{"formula": "Ti3InN", "sg": "Pm-3m", "case": "+4.5% uniaxial strain along [001], other dimensions held", "xc": "LDA", "energy relative to the unstrained cell [meV/atom]": 15.01, "uniaxial stress, positive in tension [GPa]": 7.962}
{"formula": "ZnO2", "sg": "Pa-3", "case": "-0.5% biaxial strain in the (110) plane", "xc": "PBEsol+D3", "energy relative to the unstrained cell [meV/atom]": 0.443, "mean in-plane stress, positive in tension [GPa]": -1.468}